AsGa, H interstitial, charge 0, spin 1/2, about C3v symmetry, nucleus: As with 1 H at 1.71 Å and 3 Ga at 2.42 Å, with the most spin
functional: hybrid DFT (HSE06)
remark: this charge is never the stable one; the isotropic part lacks core polarization; in a test radical the isotropic part was over 25% off the all-electron value
isotropic part of the ⁷⁵As hyperfine interaction: 231 MHz
⁷⁵As anisotropic HFCC (A∥ − A_iso)/2: 132 MHz